## AgP$_2$(001) surface (P2$_1$/c), 10.7 Å film
PBE results
remark: doubtful: it includes the strain energy of another functional's geometry
specific surface energy: 0.97 J m⁻²